Simulation summary

rev-vdW-DF2 predicts that solid AsCl3 (molecular crystal, space group P212121, 4 formula units per primitive cell) has a mean As-Cl bond length of 2.226 Å, a shortest intermolecular As-Cl contact of 3.51 Å, a shortest intermolecular Cl-Cl contact of 3.54 Å and a shortest intermolecular As-As contact of 4.08 Å.